Computed values

formula & case & functional & remark & molecular E_ads, negative for exothermic adsorption [eV] \\
\hline
a-SiO₂ with a surface OH coverage of 4.1 per nm² & MoOCl4 adsorbed on a full inhibitor layer of (dimethylamino)trimethylsilane (bound by SiMe3(NMe2) + H* → SiC3H9* + C2H7N; 2.8 per nm²), in-plane cell area 1.45 nm² & HSE06-D3(BJ)//r2SCAN+rVV10 & not checked against measurements; one patch of a glass that a learned potential made; the slab has a lower form & -0.63 \\
W (110), bare & tricarbonyl(trimethylenemethane)ruthenium adsorbed on a full inhibitor layer of acetylacetone (enol) (bound by Hacac → C5H7O2* + ½ H2; 2.7 per nm²), in-plane cell area 1.48 nm² & r2SCAN+rVV10 & not checked against measurements & -0.49 \\
amorphous Si₃N₄ surface with 4.3 NH₂ nm⁻² and 4.3 NH nm⁻² & bis(tert-butylimido)bis(dimethylamido)molybdenum adsorbed on a full inhibitor layer of acetylacetone (enol) (bound by Hacac + NH2* → C5H7O2* + NH3; 3.4 per nm²), in-plane cell area 1.16 nm² & r2SCAN+rVV10 & not checked against measurements; crowded by its periodic images; one patch of a glass that a learned potential made; the slab has a lower form & -0.86 \\
bare Ru(0001) & trichloro(cyclopentadienyl)hafnium adsorbed on a full inhibitor layer of aniline (bound by aniline → C6H6N* + ½ H2; 1.9 per nm²), less one molecule per cell,, 1.57 nm² cell & r2SCAN+rVV10 & not checked against measurements & -2.68 \\
clean TiN(100) & butyltrihydroxysilane adsorbed, in-plane cell area 1.16 nm² & RPBE//r2SCAN+rVV10 & not checked against measurements & 0.21 \\
bare amorphous Al2O3 & bis(ethylcyclopentadienyl)ruthenium adsorbed, 1.11 nm² cell & ωB97M-V//r2SCAN+rVV10 & not checked against measurements; includes a rearrangement of the surface; one patch of a glass that a learned potential made & -1.75 \\
Cu(100), with half a layer of Cl in fourfold hollows (c(2×2)) & (dimethylamino)trimethylsilane adsorbed, in-plane cell area 1.01 nm² & rev-vdW-DF2//r2SCAN+rVV10 & not checked against measurements & -0.55 \\
Mo (110), bare & tricarbonyl(trimethylenemethane)ruthenium adsorbed on a full inhibitor layer of butanal (bound by butanal → C4H7O* + ½ H2; 5.9 per nm²), less one molecule per cell,, in-plane cell area 1.54 nm² & r2SCAN+rVV10 & not checked against measurements & -0.38 \\